Q: What does revTPSS give for Y on the La site (Y_La) in KLaO2 in No. 166 (1 out of 7)?
A: The calculated largest Eg near the Fermi energy is 3.940 eV and the calculated gap between the highest occupied and lowest unoccupied levels is 3.940 eV.

Q: What does DFT (r2SCAN) give for a (110)-oriented LiLu2Pt surface in No. 225 (7.2 Å slab)?
A: The surface energy σ is 1.17 J/m^2.